- Li4Sc3InS8 [R-3m]: r²SCAN distance to the next valence band 0.00 eV